DFT results

compound  system  method  remark  result
β-Si₃N₄(0001) surface with 6.0 NH₂ and 6.0 NH groups per nm²  surface N atom (bonded to 2 H and Si, and to Hf of the adsorbate; donating an H bond to N; 0.1 Å above the adsorbate-free surface's top heavy atom; one of 3 alike) beside the adsorbed product of the step Hf-N-H* + BCl3 → Hf-N-BCl2* + HCl (earlier: HfCl4 binds at N-H and loses Cl as HCl, then NH3 replaces the grafted group's Cl with NH2, releasing HCl (three times)), θ = 0.67 nm⁻²  HSE06 ΔSCF on r2SCAN+rVV10 geometries  its lab check passed, but had no case like this; the product may have lower forms  BE(N 1s) relative to E_vac of the surface prior to adsorption (single-line experimental calibration) 402.26 eV; N 1s CLS relative to the substrate component 1.82 eV
silanol-terminated α-quartz SiO₂(0001) slab (geminal SiOH: 9.7 nm⁻²)  N atom (in C12H31N4W; bonded to H, 2 C and W; donating an H bond to O) of reacted W(NtBu)2(NMe2)2 (turned into C12H31N4W (with H from the slab, on O)), θ = 0.70 nm⁻²  HSE06 ΔSCF on r2SCAN+rVV10 geometries  its lab check passed, but had no case like this; other products may be lower  BE(N 1s) relative to E_vac of the surface prior to adsorption (single-line experimental calibration) 405.29 eV